Calculated properties

1. non-crystalline Si<sub>3</sub>N<sub>4</sub> with 4.3 surface NH<sub>2</sub> and 4.3 surface NH per square nanometer, bis(acetylacetonato)dioxomolybdenum adsorbed on a full inhibitor layer of acetylacetone (enol) (bound by Hacac + NH2* → C5H7O2* + NH3; 3.4 per nm²), in-plane cell area 1.16 nm²: rev-vdW-DF2//r2SCAN+rVV10 (remark: not checked against measurements; crowded by its periodic images; one patch of a glass that a learned potential made; the slab has a lower form) molecular adsorption energy (negative if bound) -0.96 eV
2. one Zn atom on free-standing monolayer 1H-MoS2 with a 21.8° tilt boundary of pentagons and heptagons, with S-S bonds: HSE06+rVV10 on r2SCAN+rVV10 geometries (remark: the same calculation in r2SCAN+rVV10 missed its lab check; the saddle is unconfirmed) energy relative to the free atom (at the transition state for passing through) -0.10 eV, energy relative to an adatom on the pristine sheet (at the transition state for passing through) 0.11 eV
3. the reaction Co(Me-amd)2(g) + AlI3(g) → CoAl(s) + 2 CH3CN(g) + 2 HCN(g) + H2(g) + 3/2 I2(g) + 2 CH4(g), Me-amd: N,N'-dimethylacetamidinate: ωB97M-V with measured sublimation enthalpies and rev-vdW-DF2's formation energy of the solid (remark: this method missed its lab check) reaction enthalpy at 298 K 3.34 eV
4. CoSi<sub>2</sub> (Fm-3m, cubic), substitutional Co on the Si sublattice paired with a single Si vacancy: DFT (PBEsol) (remark: the same calculation in r2SCAN missed its lab check on diffusion in compounds; its lowest form is 2 × Si vacancy plus Co interstitial; a lower path may exist) migration barrier 2.01 eV, activation energy of diffusion, formation plus migration (stoichiometric crystal at 300 °C) 6.75 eV, saddle-point energy relative to the unreconstructed defect 1.62 eV
5. gas-phase dissociation Sn(tBu)(NMe2) → Sn(tBu) + NMe2: ωB97M-V//ωB97X-D3(BJ) (remark: not checked against measurements) bond dissociation energy at 0 K 2.62 eV
6. gaseous PCl2(NHMe), name: dichloro(methylamino)phosphine: ωB97X-D3(BJ) Hirshfeld charge on the P atom 0.23 e, least positive Hirshfeld charge on one Cl atom -0.13 e, most positive Hirshfeld charge on one Cl atom -0.10 e, Hirshfeld charge on the methylamido ligand 0.00 e
7. gaseous MoCpH⁻, anion of: (cyclopentadienyl)hydridomolybdenum: ωB97M-V//ωB97X-D3(BJ) ground-state spin multiplicity 6
8. shorted metal-ferroelectric-metal structure of Pca2_1 Hf<sub>0.5</sub>Zr<sub>0.5</sub>O<sub>2</sub>(001) with Ti-terminated TiN(111) as top and bottom electrodes, 8 cation planes thick, ordered alloy, rock-salt TiN strained to fit the film, abrupt single-domain model, polarization counted from cubic fluorite, polarized from bottom to top, with one O vacancy between cation planes 3 and 4 from the bottom, on a site that is threefold in the bulk, one per 79 Å², neutral cell: PBEsol on r2SCAN+rVV10 geometries (remark: not checked against measurements; the film became distorted at an interface) vacancy formation energy (relative to O2 at 0 K, uncorrected) 6.31 eV
9. an interstitial O2 molecule in amorphous In-Zn oxide (In:Zn = 1:1), at a site beside a void where it rests at charge 0 as a triplet O2 molecule, with O bonded to In at 2.39 Å, and O bonded to In at 2.64 Å, Fermi level at the conduction band minimum, against O2 gas: HISS (remark: a learned potential made the glass; not checked against measurements, and a related check on crystals missed; without dispersion; one site in one model) formation energy (charge 0) 1.69 eV, formation energy (charge -1) 0.63 eV, formation energy (charge -2) -0.20 eV
10. the reaction NiCl2* + SiI3* → NiCl* + SiClI3* on Si-terminated NiSi2(111): RPBE//rev-vdW-DF2 (remark: only an estimate, as no saddle converged) activation barrier from the separately adsorbed reactants 0.35 eV
11. dissociative electron attachment to gas-phase MoO<sub>2</sub>Cl(OH) yielding MoOCl(OH)⁻ + O: CCSD(T)//ωB97X-D3(BJ) (remark: not checked against measurements; some of this molecule's thresholds have a large triples correction) thermochemical threshold energy at 0 K 4.66 eV
12. iodine loss from adsorbed SiH<sub>2</sub>I (SiH<sub>2</sub>I* → SiH<sub>2</sub>* + I*) on the Mo/Si-terminated (110) slab of tetragonal MoSi<sub>2</sub>: r2SCAN+rVV10//rev-vdW-DF2 (remark: the same calculation in rev-vdW-DF2 missed its lab check) activation barrier from the adsorbed reactant 0.33 eV